Task: estimate the LDA result for a (111)-oriented surface of fcc cobalt metal (18.3 Å film).
Answer: net magnetic moment μ 1.62 μB per atom

Task: estimate the r²SCAN result for a neutral Mo-site vacancy (V_Mo) (6-fold site) in hafnium molybdenum carbide Hf2Mo2C3 in R3m (28-atom cell).
Answer: DOS within ~0.4 eV of EF 0.449 states/eV per atom

Task: estimate the PBEsol result for metallic lithium in R-3m.
Answer: ρλ along the c-axis 9.368 10⁻¹⁶ Ω m²

Task: estimate the PET-OMat-S (machine-learned potential) result for intermetallic KCd13 in Fm-3c.
Answer: ΔHf -0.05 eV/atom

Q: What does MACE-MPA-0 (machine-learned potential) give for CdSnGe2O7 in C2?
A: The Voigt–Reuss–Hill shear modulus is 41.91 GPa and the Young's modulus (Voigt–Reuss–Hill average) is 112.9 GPa.

Task: estimate the PBEsol result for a (10-10)-oriented surface of delta′-niobium(III) nitride (10.2 Å film).
Answer: surface energy σ 2.59 J/m2

Q: What does PBEsol give for 2H-aluminum monophosphide?
A: The ΔHf is -0.58 eV/atom.
Measurements on AlP (zincblende, F-43m) find a formation enthalpy of -164.4 kJ/mol (298.15 K).

Q: What does MACE-MPA-0 (machine-learned potential) give for Al3BP4 in Cm?
A: The V/N is 18.6 A^3/atom.

Q: What does LDA give for the (001) surface of YN in Fm-3m (7.2 Å film)?
A: The conduction band minimum below the vacuum level is 3.25 eV.

Task: estimate the HSE06@PBE result for a (10-11)-oriented surface of epsilon-indium sulphide (11.0 Å film).
Answer: conduction band minimum below the vacuum level 5.33 eV

Task: estimate the optB88-vdW result for WMoSe4 in Pmma (remark: doubtful).
Answer: effective mass of electrons 0.64 m0

Task: estimate the MACE-MPA-0 (machine-learned potential) result for a neutral O interstitial in SiGe5N8 in I-4 (28-atom cell, from the pure elements).
Answer: E_form 1.23 eV